Computed values

Crystal  Space group  Case  Method  Remark  ⟨v_F⟩ [10⁵ m/s]
ordered TiSi0.5Ge0.5  #65  -  LDA  doubtful  3.159
Ni1 Rh1 Y2  #123  -  LDA  -  4.840
Ge2 Pt1  #225  at the lattice parameters of PtSn2  HSE06  doubtful  8.861
Cu3Au-type VPt3  -  +2% uniaxial deformation along [111], cell otherwise fixed  PBEsol  doubtful  2.441
Ca1 La2 Zn1  #123  -1.6% equibiaxial strain in (100)  PBEsol+D3(BJ)  doubtful  2.760
Ag3 Cd1  #187  -  rSCAN  doubtful  12.09
As1 La1 Sb1  #187  -  WC  doubtful  6.389
Ga1 Pt1 Rh1 Zn1  #47  -  HSE06  doubtful  8.226